Simulation summary

β-gallium sesquioxide, As atom occupying a Ga lattice site (As$_{Ga}$), charge +1, spin 1/2, on the Ga site with 4 O at a mean 1.84 Å, about Cs symmetry, nucleus: As with 4 O at 1.77 to 1.92 Å, part of the defect and with the most spin
functional: DD-PBE0 on HSE06 geometries
remark: this charge is never the stable one
quadrupole coupling eQVzz/h of ⁷⁵As: -46.3 MHz
net spin on the atom (in its Voronoi cell): 0.323 electrons

zinc-blende GaAs in F-43m, interstitial W, charge +2, spin 1, about C3v symmetry, nucleus: As with 4 Ga at 2.50 to 2.53 Å and 1 W at 2.78 Å, 2.78 Å from the atom with the most spin, mean of 3 alike
functional: HSE06
quadrupole coupling eQVzz/h of ⁷⁵As: 29.7 MHz
field-gradient asymmetry η: 0.87
net spin on the atom (in its Voronoi cell): 0.080 electrons
net s spin on the atom (in its PAW sphere): 0.001 electrons
net p spin on the atom (in its PAW sphere): 0.035 electrons
net d spin on the atom (in its PAW sphere): 0.001 electrons